| Compound | Space group | Functional | Result |
|---|---|---|---|
| Cd5SeS4 | P21 | r²SCAN+rVV10 | cell volume per atom 25.7 Å³ per atom |
| Zn3Ti2O7 | Cmc21 | r²SCAN | r2SCAN phonon thermal conductivity in the a direction at 300 K from Boltzmann transport theory 2.70 W m⁻¹ K⁻¹; κ_lat,b (300 K, BTE, r2SCAN) 3.05 W m⁻¹ K⁻¹; κL,c(300 K) from DFT (r2SCAN) + phonon BTE 2.96 W m⁻¹ K⁻¹; Λ50 at 300 K (phonon BTE, r2SCAN) 15.7 nm; isotope-pure κph at T = 300 K, averaged over directions (BTE, r2SCAN) 2.91 W m⁻¹ K⁻¹; 4ph scattering rate Γ_4ph normalised by the total rate for heat-carrying modes at 300 K (BTE with r2SCAN force constants) 11.3 % |